First-principles data

According to HSE06 on r2SCAN geometries, an O atom (neighbours Ga at 1.84 Å (which has 3 O), Zn at 1.99 Å (4 O), In at 2.04 Å (4 O); 3.5 Å from the defect) at an O vacancy holding one H (charge 0; as H on metal; the missing O was bonded to 2 In, 1 Ga and 1 Zn; nearest metals Zn at 1.7 Å, Ga at 1.9 Å, In at 2.3 Å, In at 2.6 Å and In at 3.9 Å) in underdense amorphous InGaZnO4 of density 5.24 g/cm³ (remark: a learned potential made the glass; this form is never the stable one in HSE06) has a net s spin on the atom (in its PAW sphere) of 0.008 electrons and a net p spin on the atom (in its PAW sphere) of 0.056 electrons.